Computed values

GGA-PBE gives Fe3CoB4 (Pm) a density of 7.06 g/cm³, an energy above competing phases of 17 meV/atom, a cohesive energy of 5.97 eV/atom and a states at Fermi level of 0.57 per eV per atom.

GGA-PBE predicts that YNaGeO₄ (No. 63) has a net magnetic moment of 0.00 μB per atom.